Calculated properties

Ca2Cu2Sn [C2/c], (010) surface, 11.2 Å film by LDA => work function 3.50 eV